Computed values

An O atom (bonded to 1 In, 1 Ga and 1 Zn; 3.31 Å from the defect) at an O vacancy (charge +2; the missing O was bonded to 2 In, 1 Ga and 1 Zn; nearest metals Ga at 2.1 Å, In at 2.2 Å, In at 2.7 Å, Zn at 2.9 Å and Ga at 3.1 Å) in InGaZnO4 (amorphous, low density, 4.75 g/cm³) was studied in r2SCAN (remark: such values missed their lab check; a learned potential made the glass; includes a lasting rearrangement of the glass), where its ¹⁷O C_Q equals 6.89 MHz and its asymmetry parameter η of the electric field gradient tensor equals 0.21.